Calculated properties

formula & space group & system & functional & result \\
\hline
Ni5Al3 & P3m1 & spin-restricted & LDA & density of states within about 0.4 eV of the Fermi level 1.254 states/eV per atom \\
SrRu2Ga5 & Immm & - & HISS & density of states within about 0.2 eV of the Fermi level 0.396 states/eV per atom \\